Ti4SnC2Se in P-6m2 | v2-sregTM | DOS within ~0.2 eV of EF: 0.447 states/eV per atom
TaWFe₂Co₈ in P4̄m2, tetragonal | MACE-MPA-0 (machine-learned potential) | min. optical phonon freq. at Γ (imag. as negative): 52.08 cm^-1
Sr₂ZrSnO₆ in P2₁/c, monoclinic | r2SCAN meta-GGA | calculated bandgap: 4.83 eV
Cs₂PdF₃Br in Amm2, orthorhombic | r2SCAN meta-GGA | formation energy per atom: -2.18 eV/atom
Tl₄MnPbF₁₂ in R3̄m, rhombohedral, at p = 6 GPa | LAK | net spin moment: 0.17 Bohr magnetons per atom
nitrogen (N) in C2/m, monoclinic, at p = 1 GPa | r2SCAN+D3(BJ) (remark: doubtful) | harmonic mean of the directional hole effective masses: 3.869 m₀
NbAlF₃ in Pm3̄m, cubic | GGA-PBEsol | DOS within ~0.2 eV of EF: 1.196 states/eV per atom
CsRb2TcO4 in I-4 | r2SCAN meta-GGA (remark: doubtful) | harmonic mean of the directional hole effective masses: 5.512 m₀
L1₂-ordered Pt₃Ag, +1% uniaxial deformation along [110] | SCAN | Fermi-surface average of vF: 4.189 10⁵ m/s
A15 Nb₃Pt in Pm3̄n, cubic | HSE06 hybrid DFT | DOS within ~0.2 eV of EF: 0.835 states/eV per atom
In₄GaAs₄Bi in R3m, rhombohedral | r2SCAN meta-GGA | density: 5.904 g/cc | ⟨dNN⟩: 2.616 Å | unit-cell parameter a: 4.356 Å | length of lattice vector c: 53.29 Å | Bi-site bond length averaged over the 4 nearest neighbours: 2.755 Å
SnSO₃ in P2₁/m, monoclinic | DFT-LDA | average volume per atom: 13.3 Å³/atom
Au₅Al₂ in C2/c, monoclinic | MGGAC | calculated bandgap: 0.00 eV; vs expt.: Au5Al2 (orthorhombic): band gap 0 eV (metallic, no gap)
Au₂CuSn₄ in C2/m, monoclinic, +1.5% equibiaxial strain in (010) | r2SCAN meta-GGA | unit-cell parameter a: 12.97 Å | b-axis lattice constant: 4.123 Å | length of lattice vector c: 7.187 Å | density: 9.676 g/cc | ⟨dNN⟩: 2.717 Å | minimum first-shell distance around Cu: 2.700 Å
boron antimonide (BSb) in P4₂/mnm, tetragonal, +2.4% shear deformation between [110] and [001] | HSE06 hybrid DFT | electron effective mass m*: 0.34 m₀
V2OF5 in C2, -2.4% biaxial strain in the (001) plane | GGA-PBEsol | average volume per atom: 12.4 Å³/atom
Pt₂NiZn in Pmmm, orthorhombic, ferromagnetically ordered | r2SCAN meta-GGA | formation energy per atom: -0.36 eV/atom
ordered Cd₀.₅Hg₀.₅S₀.₇₅Se₀.₂₅ in Pm, monoclinic, -0.75% equibiaxial strain in (010) | HSE06 hybrid DFT | calculated min. direct gap: 0.968 eV | strain energy: 0.920 meV/atom | direction-averaged in-plane stress σip (positive for tension): -0.663 GPa
Al₇As₄Sb₃ in R3, rhombohedral | GGA-PBEsol | harmonic mean of the directional hole effective masses: 0.212 m₀ | Voigt–Reuss–Hill shear modulus: 34.28 GPa | E_VRH: 87.09 GPa | single-crystal elastic constant C11: 115.0 GPa | single-crystal elastic constant C12: 40.46 GPa
C₁₀H₁₀Cl₂CdN₆O₂ in P1̄, triclinic, at p = 1 GPa | r2SCAN+D3(BJ) | calculated min. direct gap: 2.766 eV
AuCoCl₃ in Cmc2₁, orthorhombic, at the lattice parameters of AgCoCl₃ | PBEsol+DMFT | largest long-lived d-shell local moment in the paramagnetic state: 2.873 Bohr magnetons | max. d-shell μ_inst: 2.898 Bohr magnetons
WNi₄Al in F4̄3m, cubic | GGA-PBEsol | formation energy per atom: -0.11 eV/atom
TlNiF₃ in Pm3̄m, cubic, at the lattice parameters of TlPdF₃ | sX-LDA | calculated bandgap: 4.74 eV
ordered NbSe₀.₇₅S₁.₂₅ in P3m1, trigonal | r2SCAN meta-GGA (remark: doubtful: it includes the strain energy of another functional's geometry) | total energy with respect to the Cm configuration with 58% unlike-atom pairs: 1.963 meV/atom